Simulation summary

compound; symmetry; observed; functional; formation energy per atom [eV/atom]
Mg₂Zr₂C; P3̄m1; -; r2SCAN meta-GGA; -0.45
SrSiF₆; Cmc2₁; -; r2SCAN meta-GGA; -3.79
Ag2ZrSe3; C2/m; -; r2SCAN+rVV10; -0.77
K₂HgPdF₆; Fm3̄m; -; r2SCAN meta-GGA; -2.11
AgMn(SO₄)₂; P1̄; -; r2SCAN+U; -1.50
RbAcS₂; R3̄m; -; r2SCAN+rVV10; -2.18
Ta₂NbAu; Ama2; -; r2SCAN meta-GGA; -0.08
Cs₃Au₃Sb₂; I4̄3m; -; r2SCAN meta-GGA; -0.40
MgZn2-type ZrFe₂; -; ZrFe2 (Fd-3m): formation enthalpy -75 kJ/mol; r2SCAN meta-GGA; -0.20
C₃N₄; R3m; -; r2SCAN+rVV10; 0.27
RbAu₂PS₄; I222; -; r2SCAN meta-GGA; -0.54
Fe₄Ga₃AlO₁₂; Pm; -; r2SCAN+U; -2.06
Mn₃Cu₃GeP₂; P6̄2m; -; r2SCAN meta-GGA; -0.28
PdTeI; P4₂/mmc; -; r2SCAN+rVV10; -0.35
wurtzite CdTe; P6₃mc; CdTe (F-43m): formation enthalpy -92 kJ/mol, or -0.477 eV/atom (298 K); r2SCAN+rVV10; -0.51
KIrTe₂S₆; P3̄; -; r2SCAN meta-GGA; -0.40
Si₂O₃(OH)₂; C2; Si2O3(OH)2 (phase not stated): formation enthalpy -499.2 kcal/mol (298 K); r2SCAN+rVV10; -2.36
YRh₂B; P6₂22; -; r2SCAN meta-GGA; -0.78
TmNi₄In; F4̄3m; -; r2SCAN meta-GGA; -0.40
MgTi4Pd3; P4/mmm; -; r2SCAN meta-GGA; -0.53
LiMnAs; P6̄2m; -; r2SCAN meta-GGA; -0.61
KLa2Ru2Cl2; Amm2; -; r2SCAN+rVV10; -1.29
KAcF₄; P4/mmm; -; r2SCAN meta-GGA; -4.03
NaNbOCl₄; P1; -; rev-vdW-DF2; -1.87